Computed values

Q: What does r2SCAN give for U3ReO12 (Im-3m) (remark: doubtful: the cells may be in different spin or electronic states, so their differences needn't come from the stated change)?
A: The density of states N(E) averaged over approximately E_F ± 0.4 eV is 0.324 states/eV per atom, the spin polarization P close to the Fermi level is 81.15 % and the largest atomic spin magnetic moment is 0.290 Bohr magnetons.

Q: What does r2SCAN give for Ti6Bi2P (P-62m)?
A: The density of states N(E) averaged over approximately E_F ± 0.2 eV is 0.871 states/eV per atom.

Task: estimate the vdW-DF2 result for Ba3Mg2Cu2Bi4 (P-3m1) (under biaxial strain of -1% in the (0001) plane).
Answer: mean atomic volume 35.0 Å3/atom

Task: estimate the LDA result for Ta5Mn4Fe (P4/mmm).
Answer: enthalpy of formation -0.26 eV per atom

Task: estimate the PBEsol result for Sc5Sb3S (P63/mcm).
Answer: mean atomic volume 20.6 Å3/atom

Task: estimate the HSE06+D3(BJ) result for TaMo3S5Te3 (Pm).
Answer: density of states N(E) averaged over approximately E_F ± 0.4 eV 0.260 states/eV per atom

Task: estimate the r2SCAN result for Ti3MoRu3Co (P4mm).
Answer: density of states N(E) averaged over approximately E_F ± 0.2 eV 0.402 states/eV per atom, spin polarization P close to the Fermi level 17.92 %, Hill shear modulus 107.2 GPa, VRH Young's modulus 277.9 GPa, stiffness matrix element C11 389.8 GPa and stiffness matrix element C12 131.6 GPa

Task: estimate the AM05 result for K2PtC6N6 (P-31m) (remark: doubtful: it includes the strain energy of another functional's geometry).
Answer: enthalpy of formation 0.08 eV per atom

Task: estimate the r2SCAN result for Co4Pd (R-3m).
Answer: mean atomic volume 11.8 Å3/atom

Task: estimate the r2SCAN result for FeCoPd4Ni10 (C2/m) ([010] axis strained uniaxially by +0.5%).
Answer: density of states N(E) averaged over approximately E_F ± 0.4 eV 0.984 states/eV per atom, spin polarization P close to the Fermi level -66.57 %, largest atomic spin magnetic moment 3.121 Bohr magnetons, energy relative to the unstrained structure 0.208 meV/atom and uniaxial normal stress (compression negative) 1.017 GPa

Q: What does OFR2 give for Hf4GaC3 (P63/mmc) (remark: doubtful: it includes the strain energy of another functional's geometry)?
A: The enthalpy of formation is -1.03 eV per atom.

Q: What does PBEsol give for BeCu2I4 (I-42m)?
A: The Debye temperature from elastic constants is 176.0 K.

Task: estimate the r2SCAN result for Sn2Ge3Se2Te3 (Imm2) ([001] axis strained uniaxially by -1.5%).
Answer: mean atomic volume 28.0 Å3/atom

Q: What does HSE06+D3(BJ) give for HfSeTe (P21/m) (remark: doubtful: it includes the strain energy of another functional's geometry)?
A: The enthalpy of formation is -1.23 eV per atom.

Q: What does PBEsol give for NaSnF2Cl (P21/m)?
A: The enthalpy of formation is -2.11 eV per atom.

Q: What does SOGGA give for PtPd2NiGe4 (Pm) ([001] axis strained uniaxially by +3%)?
A: The density of states N(E) averaged over approximately E_F ± 0.2 eV is 0.307 states/eV per atom, the energy relative to the unstrained structure is 4.983 meV/atom and the uniaxial normal stress (compression negative) is 3.620 GPa.

Q: What does r2SCAN give for C6H6BIO2 (P-1) (1.5 GPa)?
A: The computed E_g^dir is 3.453 eV.

Q: What does HSE06 give for Cu6SnTeS8 (F-43m)?
A: The computed VBM–CBM gap is 0.00 eV.

Q: What does r2SCAN give for MnTeS2 (R-3m) (+2% equibiaxial strain in (0001), other strain components zero) (remark: doubtful)?
A: The orbital magnetic moment μ_L of the most magnetic species is 0.003 Bohr magnetons, the energy relative to the unstrained structure is 6.649 meV/atom and the mean in-plane stress σ_∥ (positive = tensile) is 2.267 GPa.

In experiments on Mo2C (hexagonal, L'3 type, P63/mmc), the band gap is 0 eV (a metal, no gap).
Q: What does GAM give for Mo2C (Pnma)?
A: The computed VBM–CBM gap is 0.00 eV.

Task: estimate the DD-RSH-CAM result for Li2MgCl2Br2 (Cmmm).
Answer: computed E_g^dir 7.787 eV

Task: estimate the N12-SX result for CsNaMnH6 (F-43m).
Answer: computed VBM–CBM gap 4.15 eV

Task: estimate the PBEsol result for CdGeBi2 (I-42d).
Answer: enthalpy of formation 0.19 eV per atom

Q: What does rev-vdW-DF2 give for TaW2S6 (Cm) (-1.6% uniaxial strain along [010])?
A: The mean atomic volume is 18.1 Å3/atom.